First-principles data

Calculations on Ce2PdIn8 (P4/mmm, No. 123) ([100] axis strained uniaxially by +3%) with PBEsol+SOC yield a density of states within about 0.4 eV of the Fermi energy of 1.536 states/eV per atom, a maximum local spin moment of 0.487 μ_B and a magnitude of the largest atomic orbital magnetic moment of 0.386 μ_B. Calculations on Zr2Ti2Ru3N7 (R3m, No. 160) (under biaxial strain of -1.5% in the (0001) plane, other dimensions fixed) with r2SCAN meta-GGA yield a density of states within about 0.4 eV of the Fermi energy of 0.317 states/eV per atom and an avg. in-plane stress (+ = tension) of -11.42 GPa. Calculations on NiPtTe10 (C2/m, No. 12) (-1% equibiaxial strain in (001)) with r2SCAN meta-GGA yield a density of states within about 0.4 eV of the Fermi energy of 0.372 states/eV per atom, a strain energy of 1.641 meV/atom and an avg. in-plane stress (+ = tension) of -0.933 GPa. With r2SCAN meta-GGA, we obtain for La2Cr3Si (P63/mmc, No. 194) a density of states within about 0.4 eV of the Fermi energy of 1.081 states/eV per atom.